Computed values

α-cristobalite SiO2(101) surface with 4.9 single silanol groups per nm², C atom (in C7H9O3Ru; bonded to H, 2 C and Ru; one of 2 alike) of the adsorbed product of the step O-Ru(EtCp)* + O3 → O-Ru(EtCpO3)* (earlier: Ru(EtCp)(dmpd) binds at O-H and loses dmpd as Hdmpd; dmpd = 2,4-dimethylpentadienyl), areal coverage of 0.61 per square nanometer / r²SCAN ΔSCF on r²SCAN+rVV10 geometries (remark: not checked against measurements; the product may have lower forms) / core-level C 1s binding-energy shift (relative to C bonded to H, 2 C and Ru in gaseous Ru(EtCp)(dmpd), C-C 1.43 Å, C-Ru 2.22 Å): 0.39 eV / initial-state part of the C 1s shift (relative to C bonded to H, 2 C and Ru in gaseous Ru(EtCp)(dmpd), C-C 1.43 Å, C-Ru 2.22 Å): 0.86 eV / final-state (screening) part of the C 1s shift (relative to C bonded to H, 2 C and Ru in gaseous Ru(EtCp)(dmpd), C-C 1.43 Å, C-Ru 2.22 Å): -0.47 eV
amorphous Al2O3 with 7.2 F atoms/nm², C atom (bonded to 2 F and C; C-F 1.30 Å, C-C 1.34 Å) of intact adsorbed hexafluorobutadiene, areal coverage of 0.90 per square nanometer / r²SCAN ΔSCF on r²SCAN+rVV10 geometries (remark: not checked against measurements; one small patch, and a learned potential made the glass; the surface is metastable, as it has a lower form) / core-level C 1s binding-energy shift (relative to C bonded to 2 F and C in gaseous C4F6): 0.35 eV / initial-state part of the C 1s shift (relative to C bonded to 2 F and C in gaseous C4F6): 1.13 eV / final-state (screening) part of the C 1s shift (relative to C bonded to 2 F and C in gaseous C4F6): -0.78 eV